DFT-r2SCAN gives Hf at the Σ17 (530)[001] symmetric tilt boundary in bcc Mo (one solute atom per 0.87 nm²) (remark: this method missed its lab check) a minimum segregation energy over all sites, relative to a substitutional site in bulk Mo (negative if bound) of -0.52 eV.
DFT-r2SCAN gives Si at the coincidence interface of Mo(001) with TiN(001) (substituting for Mo 1.7 Å from the interface plane, one solute atom per 0.79 nm², matched at 8:9 surface cells, rotated by 45°, TiN strained by -0.7% and -0.7%) (remark: not checked against measurements; an idealized interface, with no sites tried inside the TiN) a segregation energy ΔE<sub>seg</sub> from a bulk Mo substitutional site (negative if bound) of -1.14 eV.